Computed values

(2×1)-reconstructed Si(100) surface with each dimer atom capped by one H, C atom (in C3H7O; bonded to H, O and 2 C) of reacted acetone (turned into C3H7O (with H from the slab, on Si)), surface coverage 0.85 nm⁻² by r2SCAN ΔSCF on r2SCAN+rVV10 geometries (remark: not checked against measurements; other products may be lower) => core-level C 1s binding-energy shift (relative to C bonded to O and 2 C in gaseous acetone) -2.75 eV, initial-state part of the C 1s shift (relative to C bonded to O and 2 C in gaseous acetone) -0.58 eV, final-state (screening) part of the C 1s shift (relative to C bonded to O and 2 C in gaseous acetone) -2.17 eV
a-InGaZnO4 (low density, 4.75 g/cc), In atom (bonded to 5 O at 2.06 to 2.22 Å), quenched structure 3, no defects by DFT (r2SCAN) (remark: such values missed their lab check, which had only other elements; a learned potential made the glass) => QCC C_Q for In-115 189 MHz, asymmetry parameter η of the electric field gradient tensor 0.45
aqueous Ga-O scission with HCl as the etching species (Ga(OH)F(H2O)-OGa(OH)2(H2O) cluster for Ga2O3), via initial addition of the incoming ligand to the metal, 1 M etchant as a preformed complex, 3 added explicit waters by ωB97M-V/SMD//B3LYP-D4 (remark: this method missed its lab check; the metal has fewer neighbors than in many solids, so may react far more easily than its film; the metal may hold too few waters; ωB97M-V's barriers on metals are below measured ones; forms with a further bridge, which can be much lower, were left out) => gas-phase electronic term ΔE‡_gas of the Gibbs energy of activation at 25 °C 62.5 kJ/mol, continuum solvation contribution to ΔG‡ at 25 °C -31.1 kJ/mol, zero-point correction to the Gibbs free energy barrier at 25 °C 3.2 kJ/mol, thermal correction to ΔH‡ at 25 °C (ZPE not included) -5.1 kJ/mol, -TΔS term in the Gibbs free energy barrier at 25 °C 11.4 kJ/mol
clean Mo(110), reaction MoO2Cl2 → MoO2Cl* + Cl* at a full inhibitor layer of butanal (bound by butanal → C4H7O* + ½ H2; 5.9 per nm²), less one molecule per cell,, 1.54 nm² of surface per supercell by optB88-vdW//r2SCAN+rVV10 (remark: not checked against measurements; the top may be a constrained point on the way into the layer) => TS energy relative to separated reactants -0.83 eV
WO3 (P21/c), In on W's site by DD-RSH-CAM => (+1/0) level relative to the valence band maximum 1.89 eV, donor ionization energy (+1/0) 2.00 eV, (−2/−3) level relative to the valence band maximum 2.17 eV, (−2/−3) level's depth below the conduction band minimum 1.72 eV
loss of one O atom from adsorbed CF3C(O)O to the Ru(0001) surface, leaving CF3CO* and O* by r2SCAN+rVV10//rev-vdW-DF2 (remark: the same calculation in rev-vdW-DF2 missed its lab check) => activation energy from the adsorbed reactant 0.70 eV
a-InGaZnO (In:Ga:Zn = 1:3:2), O atom (bonded to 1 In and 2 Ga; 3.21 Å from the defect) at an O vacancy holding one H (charge -1; as H on metal; the missing O was bonded to 2 Ga and 1 Zn; nearest metals Zn at 1.9 Å, Ga at 2.0 Å, Ga at 2.7 Å, Ga at 3.2 Å and In at 3.4 Å) by LAK on r2SCAN geometries (remark: such values missed their lab check; a learned potential made the glass; metals trap two of the electrons, and in HSE06 such forms are almost never as stable as charge +1) => ¹⁷O quadrupolar coupling constant C_Q 4.93 MHz
Cu (Fm-3m), Br_Cu center by r2SCAN + defect scattering theory => residual resistivity increase per at.% of defects, dilute limit 9.44 μΩ cm per at.%
magnesium- and tantalum-codoped wurtzite AlN, with 25% and 12.5% of cation sites occupied, respectively, (0001) film, -2% biaxial strain, one Al30Mg12Ta6N48 SQS, single-domain by r2SCAN+rVV10 (remark: this method missed its lab check) => effective piezoelectric coefficient d33,f of a clamped film along the film normal 5.21 pm/V
a-HfO2 slab with 6.7 surface OH per nm², reaction C3H9OSi* + H2O → C3H10OSi + OH* at a full inhibitor layer of chlorotrimethylsilane (bound by SiMe3Cl + H* → SiC3H9* + HCl; 2.5 per nm²), supercell area 1.19 nm², p_gas = 10 Pa by transition-state theory on rev-vdW-DF2//r2SCAN+rVV10 (remark: r2SCAN+rVV10 missed its lab check on layers' densities and losses; one patch of a glass that a learned potential made) => Arrhenius activation energy of the reaction from the adsorbed state at 250 °C 0.88 eV, base-10 logarithm of the unimolecular rate constant from the adsorbed state in s⁻¹ at 250 °C 3.9, log10 of the reverse rate constant in s⁻¹ at 250 °C 9.0, Arrhenius activation energy of the gaseous product's desorption step, 250 °C 0.51 eV, 250 °C desorption rate constant of the gaseous product, as log10(k/s⁻¹) 12.2, lg of the reactive collision probability at the surface at 250 °C -5.4
a-Al2O3 slab with 7.2 surface OH per nm², reaction O-[C3H7Cl2Si]* + MoO2Cl2 → O-MoOCl2(O[C3H7Cl2Si])* at a full inhibitor layer of trichloro(propyl)silane (bound by Si(nPr)Cl3 + H* → SiC3H7Cl2* + HCl; 2.7 per nm²), 1.11 nm² of surface per supercell by rev-vdW-DF2//r2SCAN+rVV10 (remark: not checked against measurements; one patch of a glass that a learned potential made; the slab has a lower form) => ΔE_r for forming the adsorbed products from the non-interacting reactants -0.76 eV
C (Fd-3m), Cu_C center, charge -2, spin 1/2, about Cs symmetry, nucleus: C with 3 C at 1.49 to 1.50 Å and 1 Cu at 1.79 Å, 1.79 Å from the atom with the most spin by r2SCAN on HSE06 geometries (remark: in a test radical the isotropic part was over 25% off the all-electron value) => isotropic HFCC for ¹³C 97.3 MHz, ¹³C anisotropic hyperfine parameter b (A∥ = a + 2b) 36.1 MHz
bare α-quartz SiO2(0001), closed by siloxane bridges, reaction HfCl4 → HfCl3* + Cl* (dissociative adsorption), 1.44 nm² cell by RPBE//r2SCAN+rVV10 (remark: r2SCAN+rVV10 missed its lab check on barriers; a lower path may exist; may be largely strain; the saddle may be that of another motion) => activation barrier from the adsorbed state 4.36 eV, transition state energy with respect to the isolated reactants 4.60 eV, reverse activation barrier E_a(rev) 0.60 eV, overall reaction barrier, maximum energy rise from any state to a subsequent state 4.60 eV
amorphous Si3N4 slab with NH2 and NH densities of 4.3 and 4.3 nm⁻² bearing the N-WCl4* species left when WCl5 reacts with N-H* and gives off HCl, H2 adsorbed, supercell area 1.16 nm², p_gas = 10 Pa by transition-state theory on r2SCAN+rVV10 (remark: not checked against measurements; one patch of a glass that a learned potential made; the slab has a lower form) => log10 of the equilibrium site occupancy (fraction of sites) by the intact molecule at 250 °C, neglecting reactions -8.0
As in place of one Al atom in the top plane of the Al/Sc-terminated Al3Sc(111) surface by BEEF-vdW on rescaled rev-vdW-DF2 geometries (remark: the same calculation in rev-vdW-DF2 missed its lab check on pure metals; run without spin, though it may be magnetic) => substitutional incorporation energy (As source: gaseous AsH3 minus 3/2 H2, Al sink: crystalline Al) -1.61 eV, energy of the impurity at this site relative to the same kind of site 4.9 Å deep (negative means more stable here) -0.99 eV
homogeneous gas-phase protolytic reaction between CuCl and HI producing CuI and HCl by ωB97X-D3(BJ) => interatomic distance R(Cu-I) of the newly created bond in the first product 2.37 Å, Mayer bond order between the newly bonded Cu and I atoms in the first product 1.04, Hirshfeld partial charge on the Cu atom of the first product 0.36 e, new H–Cl bond length in the second product 1.28 Å, Mayer bond order of the new H-Cl bond in the second product 0.99
WC (P-6m2), free-standing 1.06 nm diameter [0001] nanowire, 24 atoms per repeat, as W12C12 by RPBE on rescaled r2SCAN geometries (remark: not checked against measurements) => E − E_bulk per atom at 0 K 0.780 eV per atom, excess energy per unit nominal surface area at 0 K 3.13 J m-2
P_i at the Σ3(111)[1-10] STGB in bcc W, coverage of 1 P per 0.17 nm² of grain boundary, strained in tension perpendicular to the boundary at 0 K without Poisson contraction, 30-site bicrystal supercell with a smallest lateral dimension of 4.5 Å and boundaries separated by 14 Å by DFT (PBEsol) (remark: not checked against measurements; the boundary with P rearranged before its highest stress) => ideal tensile strength change vs. pristine GB -44.5 %
AlI3 adsorbed on Al-terminated θ-CuAl2(001) precovered with 15.7 Al per nm², slab area 1.46 × 10⁻¹⁴ cm² per cell by rev-vdW-DF2 (remark: an adsorbed state may be short-lived) => sum of net atomic Bader charges over the adsorbate -1.00 e, ΔΦ (after minus before adsorption) 0.32 eV, highest harmonic vibrational frequency of the adsorbate 334 cm-1
TiSi2 (Fddd), Br bound to the Ti vacancy, Br with 4 Ti and 10 Si neighbors, one Si leaving its site to form the antisite Si_Ti, incl. vacancy formation, μ_Br from HBr consumed and H2 released, μ_Ti from pure Ti by DFT (r2SCAN) (remark: not checked against measurements) => solution energy without ZPE correction 6.14 eV, solution energy E_sol including zero-point energy 6.14 eV
near-interface Ge dangling bond with three O back-bonds at GeO2/Ge(001), 3.7 Å into the amorphous GeO2 from interface 2, total charge 0, reaction: Ge• + HCl → Ge-Cl + H by r2SCAN+rVV10 (remark: one path at one site in one model; the released atom ends up bonded, not free; an end point may not be fully relaxed; more than one step, with one saddle converged; not checked against measurements) => TS energy referenced to the separated reactants, neutral dangling bond and gas-phase HCl 0.81 eV
aqueous conversion of [Zn(C3H10N2)(H2O)4]²⁺ (octahedral, singlet, ligand bound by 2 amine N) to [Zn(C3H10N2)(H2O)3]²⁺ (trigonal bipyramidal, singlet, ligand bound by 2 amine N), balanced by liquid water; ligand, in any protonation state: 1,3-diaminopropane by PBE0-D3(BJ)/SMD//B3LYP-D4 with no outer waters (remark: not checked against measurements) => standard-state Gibbs free energy change (25 °C) -1.5 kJ/mol
dissociative electron ionisation of an isolated RuOBr3 molecule giving neutral RuBr3, O⁺ and 2 outgoing electrons by ωB97M-V//ωB97X-D3(BJ) (remark: not checked against measurements) => thermodynamic threshold energy at 0 K 17.77 eV
wurtzite GaN, Sn_Ga–V_Ga center, charge -1, spin 1/2, about C1 symmetry, nucleus: Ga with 4 N at 1.92 to 1.95 Å, 1.93 Å from the atom with the most spin by hybrid DFT (HSE06) (remark: the isotropic part lacks core polarization) => isotropic hf interaction constant a of ⁶⁹Ga -97.2 MHz, dipolar hyperfine coupling T(⁶⁹Ga) (A∥ = A_iso + 2T) 3.20 MHz